DFT results

Compound	Symmetry	Method	Theoretical electronic band gap [eV]
AuCuRb2Cl6	I4/mmm	LC-ωPBE	5.71